DFT results

Task: estimate the TASK result for an As vacancy near the Al2O3/In0.5Ga0.5As(001) interface with As termination (at 9.7 Å into In0.5Ga0.5As off interface 1, the As-terminated In0.5Ga0.5As (001) upper face bordering Al2O3, with bonds to 2 Ga and 2 In) (remark: one site in one model; shallow levels aren't counted).
Answer: most stable defect charge state with the Fermi energy at the valence-band maximum of In0.5Ga0.5As 1 e and thermodynamically stable charge state at EF = E_CBM in In0.5Ga0.5As -1 e